Simulation summary

Q: What does HSE06 hybrid DFT give for C8H8BrN3O2S (P-1)?
A: The theoretical least direct gap is 3.87 eV and the theoretical band gap with spin-orbit coupling is 3.85 eV.

Q: What does HSE06 hybrid DFT give for Ca3Cd2P4 (C2/m)?
A: The theoretical least direct gap is 0.26 eV, the theoretical band gap with spin-orbit coupling is 0.22 eV and the theoretical least direct gap with spin-orbit coupling is 0.26 eV.

Q: What does HSE06 hybrid DFT give for W3Se2S4 (P3m1)?
A: The theoretical least direct gap is 1.37 eV, the theoretical band gap with spin-orbit coupling is 1.07 eV and the theoretical least direct gap with spin-orbit coupling is 1.07 eV.

Q: What does HSE06 hybrid DFT give for BaMgSnAs2 (Cmc21)?
A: The theoretical least direct gap is 1.56 eV, the theoretical band gap with spin-orbit coupling is 1.17 eV and the theoretical least direct gap with spin-orbit coupling is 1.51 eV.